Simulation summary

Calculations on the band of the scissor of SiH2 bonded to C and Ge (one mode per cell) at the reacting site after the step SiH3CH3(g) → SiH2CH3* + H* (at neighbouring atoms of two dimers in one row (bare Si and bare Ge)) on bare Si(001) slab with the (2×1) reconstruction (cell covering 2.4 square nanometres) with rev-vdW-DF2 (remark: not checked against measurements; the product may have lower forms) yield an infrared intensity I_⊥ (per cell, field perpendicular to the surface plane) of 18 km/mol.

With rev-vdW-DF2, we obtain for the band of the O-H stretch of OH bonded to Si (the lower in wavenumber of 2 such; one mode per cell) at the reacting site after the step Hf-O-H* + HfCl4 → Hf-O-HfCl3* + HCl (earlier: HfCl4 binds at O-H and loses Cl as HCl, then H2O replaces the grafted group's Cl with OH, releasing HCl (three times)) on hydroxylated α-cristobalite SiO2(101) (single silanols, 4.9 OH/nm²) (cell covering 1.6 square nanometres) (remark: not checked against measurements; the product may have lower forms) an infrared intensity I_⊥ (per cell, field perpendicular to the surface plane) of 8.9 km/mol.